DFT results

We ran DD-PBE0 on Tl2SeSO4F2 (Pm) and found that its theoretical VBM–CBM gap is 5.9 eV.
We ran HSE06 on Ag5ZrMg4 (110) (#123) (9.0 Å thick film) and found that its theoretical VBM–CBM gap is 0.0 eV.
When the (001) surface of Zr2TiO6 (P42/mnm) (14.1 Å film) is calculated with HISS, the theoretical VBM–CBM gap is 4.6 eV.
When Sn2NiRuTa2 (110) (#122) (4.3 Å thick film) is calculated with HSE06 (remark: doubtful), the theoretical VBM–CBM gap is 0.4 eV.